Task: estimate the r²SCAN on r²SCAN+rVV10 geometries result for a surface Ru atom (bonded to 9 Ru, and to Cl of the adsorbate; 1.2 Å below the adsorbate-free surface's top heavy atom; one of 2 alike) beside the adsorbed product of the step MoO2Cl2 → MoO2Cl* + Cl* on (2×2)-O_hcp/Ru(0001) at θ_O = 0.25 (coverage 0.99 per nm²) (remark: the product may have lower forms).
Answer: Bader charge of Ru (ground state) 0.10 e, Bader charge of Ru (with the core hole, counting its charge) -0.19 e and range of the initial-state Ru 3d5/2 shifts over the like atoms (highest less lowest) 0.15 eV